[r²SCAN on HSE06 geometries] beta-Ga2O3 (C2/m), K on Ga's site, charge +1, spin 3/2, on the Ga site with 4 O at a mean 1.84 Å, about C1 symmetry, nucleus: K with 6 O at 2.22 to 3.22 Å, part of the defect, 2.22 Å from the atom with the most spin (remark: a lower, rearranged state exists; the sign means little, as η is near 1): quadrupole coupling constant C_Q of ³⁹K = -4.12 MHz